DFT results

Task: estimate the r²SCAN result for an O atom (neighbours Ga at 1.89 Å (which has 4 O), Zn at 2.11 Å (5 O), In at 2.15 Å (5 O), In at 2.54 Å (6 O); 2.41 Å from the defect) at interstitial H (charge -1; as H on metal; nearest metals Zn at 1.8 Å, Ga at 1.8 Å, In at 2.1 Å, In at 2.7 Å and Zn at 3.1 Å) in a-InGaZnO4 (remark: such values missed their lab check; a learned potential made the glass; usually not the lowest form at this charge; the sign means little, as η is near 1).
Answer: ¹⁷O quadrupolar coupling constant C_Q 3.78 MHz and electric field gradient asymmetry parameter 0.85

Q: What does r2SCAN+rVV10 give for the reaction Bi (adatom) + Si (top layer) → Bi (top layer) + Si (adatom) (incorporation of an adatom) on adsorbate-free Si(001)-(2×1) (2.36 nm² simulation cell)?
A: The average bond length between the Bi adatom and the host atoms is 2.67 angstrom and the mean bismuth–host bond length with bismuth in the outermost layer is 2.70 angstrom.